First-principles data

La atom dissolved interstitially in amorphous SnO2, charge +3, Fermi level at mid-gap, mean over cells' lowest sites
functional: DFT (r2SCAN)
remark: not checked against measurements; a learned potential made the glass
solution energy (against bulk La): -9.80 eV
solution energy (against a free La atom): -13.73 eV

tetragonal Al3 Nb1 (space group I4/mmm), Sn incorporated on the Al sublattice (SnAl), the lowest of the inequivalent sites
functional: PBEsol on r2SCAN geometries
remark: not checked against measurements
solution energy (against bulk Sn and bulk Al): 0.74 eV

tetragonal N1 W2 (space group I4_1/amd), Bi incorporated on the N sublattice (BiN)
functional: PBEsol on r2SCAN geometries
remark: not checked against measurements; the host's order may not be its lowest
solution energy (against bulk Bi and N2): 12.02 eV

NiSi2 (space group Fm-3m), Pd on Si's site, rich limits set by the pure elements or spontaneous vacancies, ignoring other compounds
functional: RPBE on r2SCAN geometries
remark: not checked against measurements; may not be converged with the cell's size
solution energy (Ni-rich, Pd from bulk Pd): -1.22 eV
solution energy (Si-rich, Pd from bulk Pd): -0.75 eV

ScAl (space group Pm-3m), Cd on Al's site
functional: RPBE on r2SCAN geometries
remark: not checked against measurements
solution energy (against bulk Cd and bulk Al): 0.37 eV

cubic C1 Zr1 (space group Fm-3m), Cr incorporated on the Zr sublattice (CrZr), rich limits set by the pure elements or spontaneous vacancies, ignoring other compounds
functional: RPBE on r2SCAN geometries
remark: not checked against measurements
solution energy (Zr-rich, Cr from bulk Cr): 2.39 eV
solution energy (C-rich, Cr from bulk Cr): 1.52 eV

hexagonal Si2 Ta1 (space group P6_222), Ca incorporated on the Si sublattice (CaSi), rich limits set by the pure elements or spontaneous vacancies, ignoring other compounds
functional: RPBE on r2SCAN geometries
remark: not checked against measurements
solution energy (Ta-rich, Ca from bulk Ca): 2.83 eV
solution energy (Si-rich, Ca from bulk Ca): 3.50 eV

MgSiO3 with an amorphous structure, one Ne atom, at one cell's lowest site, centred 2.51 Å from the nearest atom of the undisturbed glass, closest contact Ne to O 2.68 Å
functional: rev-vdW-DF2 on r2SCAN+rVV10 geometries
remark: not checked against measurements; a learned potential made the glass
solution energy (from the free gas, negative if bound): 0.07 eV

tetragonal Si2 W1 (space group I4/mmm), Be incorporated on the W sublattice (BeW), rich limits set by the pure elements or spontaneous vacancies, ignoring other compounds
functional: optB86b-vdW on r2SCAN geometries
remark: not checked against measurements; may not be converged with the cell's size
solution energy (W-rich, Be from bulk Be): 3.42 eV
solution energy (Si-rich, Be from bulk Be): 2.50 eV

hexagonal N1 V1 (space group P-6m2), Cd at an interstitial site (Cd_i)
functional: PBEsol on r2SCAN geometries
remark: not checked against measurements; a structure wasn't relaxed in its final electronic state; it pushes an atom of V off its site
solution energy (against bulk Cd): 15.87 eV

amorphous ZrSiO4, one Ar atom, at one cell's lowest site, centred 2.42 Å from the nearest atom of the undisturbed glass, closest contact Ar to O 2.65 Å
functional: r2SCAN+rVV10
remark: not checked against measurements; a learned potential made the glass
solution energy (from the free gas, negative if bound): 0.46 eV
zero-point correction to the solution energy: 0.03 eV

an extra Mg atom in amorphous Ta3N5, charge +2, Fermi level at mid-gap, mean over cells' lowest sites
functional: PBEsol on r2SCAN geometries
remark: not checked against measurements; a learned potential made the glass; the glass settled further in some cells
solution energy (against bulk Mg): -3.40 eV
solution energy (against a free Mg atom): -5.11 eV

an extra Ir atom in amorphous Ta2O5, charge +1, Fermi level at mid-gap, mean over cells' lowest sites
functional: PBEsol on r2SCAN geometries
remark: not checked against measurements; a learned potential made the glass
solution energy (against bulk Ir): 2.35 eV
solution energy (against a free Ir atom): -6.02 eV

cubic Ru1 Ti1 (space group Pm-3m), Ca incorporated on the Ru sublattice (CaRu)
functional: DFT (r2SCAN)
remark: not checked against measurements; may not be converged with the cell's size
solution energy (against bulk Ca and bulk Ru): 4.98 eV

Li atom dissolved interstitially in amorphous TiSi, relaxed from the largest voids, mean over sites
functional: PBEsol on r2SCAN geometries
remark: not checked against measurements; a learned potential made the glass
solution energy (against bulk Li): 0.51 eV

an extra Ag atom in amorphous W50Si20N30, relaxed from the largest voids, mean over sites
functional: PBEsol on r2SCAN geometries
remark: not checked against measurements; a learned potential made the glass; the glass settled further at some sites
solution energy (against bulk Ag): 1.35 eV